F6 H1 Pu1 Tl1 (P1)
functional: r2SCAN shifted to the HSE06 gap
photon energy hν at the 1 per micron onset of direct absorption: 3.19 eV
calculated blueshift of the absorption onset from the bandgap: 0.14 eV
photon energy hν at the 10 per micron onset of direct absorption: 5.66 eV
α_dir(589 nm): 0.00 per μm
photovoltaic efficiency limit of a 0.5 μm film from direct optical transitions: 2.3 %

cubic ZrP
functional: r2SCAN
mean Bader basin volume V_Bader of Zr: 13.6 Å³
mean Bader basin volume V_Bader of P: 23.5 Å³

Al1 Ca2 In1 Se5 (Cmc21)
functional: r2SCAN+rVV10
electron effective mass along the c axis: 0.52 m0
electron m* (∥ a): 0.68 m0
electron effective mass along the b axis: 0.85 m0

K3 Pm1 Se6 Y2 (C2/m)
functional: r2SCAN+rVV10
remark: 4f levels left out
calculated energy gap: 2.24 eV

Sc2PtGa3 (Fmmm)
functional: r2SCAN
ratio of absorption cross-section to particle volume for a small sphere suspended in water at wavelengths of 400 to 700 nm: 14 μm²/μm³
ratio of absorption cross-section to particle volume for a small sphere suspended in water at wavelengths of 700 to 1350 nm: 5.5 μm²/μm³

Cu2MgI4 (P-42m)
functional: r2SCAN+rVV10
cell volume per atom: 31.7 Å3/atom

O11 P2 Sr1 Ta2 (R-3m)
functional: HSE06
calculated minimum direct energy gap: 4.22 eV
calculated energy gap including spin-orbit interaction: 4.15 eV
calculated minimum direct band gap with spin-orbit coupling: 4.15 eV

Co1 Sb1 Sn1 (F-43m)
functional: r2SCAN
spectral position of the reflectivity minimum: 400 nm
dip reflectivity R_dip: 42 %

Ag4AuAl (Cmmm)
functional: r2SCAN
interband ε2 at 3 eV: 5.3
interband ε2 at 5 eV: 4.1

Ni6ZnP3 (Cmc21)
functional: r2SCAN
mean Bader charge on nickel atoms: 0.12 e
mean Bader charge on zinc atoms: 0.42 e
mean Bader charge on phosphorus atoms: -0.38 e

Ag1 F4 Pt1 (I4/mcm)
functional: r2SCAN
TCW: 28 K

B4 O8 Po1 (C2/c)
functional: r2SCAN shifted to the HSE06 gap + spin-orbit coupling
zero-frequency electronic refractive index: 1.99
ε∞: 3.95
refractive index at 589 nm: 2.03
Δn (long-wavelength limit): 0.116
birefringence Δn at 589 nm: 0.129
Abbe's number: 31

C16H24N2NiO10S2 (P-1)
functional: r2SCAN+rVV10
number of 2p electrons per carbon atom in filled states: 2.7
DOS-weighted average of E − E_VBM over occupied C 2p states: -5.39 eV
number of 2p electrons per oxygen atom in filled states: 4.8
DOS-weighted average of E − E_VBM over occupied O 2p states: -4.09 eV
number of 3p electrons per sulfur atom in filled states: 3.8
DOS-weighted average of E − E_VBM over occupied S 3p states: -3.03 eV

CoSnF6·6H2O (P-1)
functional: r2SCAN+U+rVV10 shifted to the HSE06 gap
photon energy hν at the 1 per micron onset of direct absorption: 6.12 eV
calculated blueshift of the absorption onset from the bandgap: 1.96 eV
photon energy hν at the 10 per micron onset of direct absorption: 8.09 eV
α_dir(589 nm): 0.00 per μm
photovoltaic efficiency limit of a 0.5 μm film from direct optical transitions: 0.0 %

Cs4 Np3 Se8 U1 (R-3m)
functional: r2SCAN+rVV10
mean Bader basin volume V_Bader of Cs: 37.9 Å³
mean Bader basin volume V_Bader of U: 22.9 Å³
mean Bader basin volume V_Bader of Np: 22.7 Å³
mean Bader basin volume V_Bader of Se: 37.4 Å³

Al2 Ca6 Mg1 (Immm)
functional: r2SCAN
shear modulus G: 13.7 GPa
E: 34.9 GPa
Poisson ratio (ν): 0.27
mass density: 1.74 g/cc
B: 25.8 GPa
universal anisotropy index A^U: 0.46